Simulation summary

BaCa2Mg (space group I4/mmm, no. 139) by r2SCAN meta-GGA => states at the Fermi level per eV per atom of its element (Ba 5d) 1.72, states at the Fermi level per eV per atom of its element (Ca 3d) 0.66
Pr2Al3Ge4 (space group Cmce) by r2SCAN meta-GGA => states at the Fermi level per eV per atom of its element (Pr 5d) 0.37, states at the Fermi level per eV per atom of its element (Al 3p) 0.11, states at the Fermi level per eV per atom of its element (Ge 4s) 0.036, states at the Fermi level per eV per atom of its element (Ge 4p) 0.15
Cu2PtZn (space group P4/mmm, no. 123) by r2SCAN meta-GGA => states at the Fermi level per eV per atom of its element (Pt 5d) 0.16, states at the Fermi level per eV per atom of its element (Cu 3d) 0.050, states at the Fermi level per eV per atom of its element (Zn 3d) 0.009
AsSe2Te3Y6 (space group C2/m, no. 12) by r²SCAN+rVV10 => states at the Fermi level per eV per atom of its element (Y 4d) 0.61, states at the Fermi level per eV per atom of its element (As 4s) 0.005, states at the Fermi level per eV per atom of its element (As 4p) 0.049, states at the Fermi level per eV per atom of its element (Te 5s) 0.005, states at the Fermi level per eV per atom of its element (Te 5p) 0.073, states at the Fermi level per eV per atom of its element (Se 4p) 0.042
FeO7P2 (space group P2_1/c, no. 14) by r²SCAN+U => states at the Fermi level per eV per atom of its element (Fe 3d) 0.061, states at the Fermi level per eV per atom of its element (P 3p) 0.005, states at the Fermi level per eV per atom of its element (O 2p) 0.42
MgZr4Au5 (space group P4/mmm) by r2SCAN meta-GGA => states at the Fermi level per eV per atom of its element (Zr 4d) 1.18, states at the Fermi level per eV per atom of its element (Au 5d) 0.12
Al3Li4Zn (space group P-4m2, no. 115) by r2SCAN meta-GGA => states at the Fermi level per eV per atom of its element (Zn 3d) 0.007, states at the Fermi level per eV per atom of its element (Al 3p) 0.33
Ga4Ir2LaRu (space group R-3m, no. 166) by r2SCAN meta-GGA => states at the Fermi level per eV per atom of its element (La 5d) 0.69, states at the Fermi level per eV per atom of its element (La 4f) 0.067, states at the Fermi level per eV per atom of its element (Ru 4d) 0.57, states at the Fermi level per eV per atom of its element (Ir 5d) 0.40, states at the Fermi level per eV per atom of its element (Ga 4s) 0.012, states at the Fermi level per eV per atom of its element (Ga 4p) 0.15
Al3Au2Hf2PtZr (space group Amm2, no. 38) by r2SCAN meta-GGA => states at the Fermi level per eV per atom of its element (Hf 5d) 0.49, states at the Fermi level per eV per atom of its element (Zr 4d) 0.57, states at the Fermi level per eV per atom of its element (Pt 5d) 0.10, states at the Fermi level per eV per atom of its element (Au 5d) 0.080, states at the Fermi level per eV per atom of its element (Al 3p) 0.19
Rh2PtCu (space group I-4m2) by r2SCAN meta-GGA => states at the Fermi level per eV per atom of its element (Rh 4d) 0.94, states at the Fermi level per eV per atom of its element (Pt 5d) 0.59, states at the Fermi level per eV per atom of its element (Cu 3d) 0.30
Cs2F12Pd3Sc (space group R-3m, no. 166) by r2SCAN meta-GGA => states at the Fermi level per eV per atom of its element (Pd 4d) 0.048, states at the Fermi level per eV per atom of its element (Sc 3d) 0.00, states at the Fermi level per eV per atom of its element (F 2p) 0.009
Cu2RhSr2 (space group Immm, no. 71) by r2SCAN meta-GGA => states at the Fermi level per eV per atom of its element (Sr 4d) 0.35, states at the Fermi level per eV per atom of its element (Rh 4d) 0.53, states at the Fermi level per eV per atom of its element (Cu 3d) 0.10